DFT results

According to r2SCAN, Y at the Σ19 symmetric tilt grain boundary of bcc Mo with boundary plane (116) and tilt axis [11̄0] (Mo substitutional site, 2.5 Å off the boundary plane, 1 solute/0.61 nm²) (remark: this method missed its lab check) has a segregation energy relative to a substitutional site in bulk Mo (negative = favorable segregation) of -1.67 eV.